Simulation summary

1. wurtzite-structure AlN containing 8.33 at.% boron and 8.33 at.% gadolinium relative to total cations, stress-free, one quasi-random Al40B4Gd4N48 cell: DFT (LDA) (remark: the same calculation in r2SCAN+rVV10 missed its lab check) optical dielectric constant normal to the c-axis 5.01, electronic contribution-only relative permittivity ε∞,33, 3 ∥ c 5.12
2. w-Al0.75Sc0.25N with 4.17% As on the anion sublattice, stress-free, one quasi-random Al36Sc12N46As2 cell: DFT-PBEsol (remark: the same calculation in r2SCAN+rVV10 missed its lab check) optical dielectric constant normal to the c-axis 5.57, electronic contribution-only relative permittivity ε∞,33, 3 ∥ c 5.90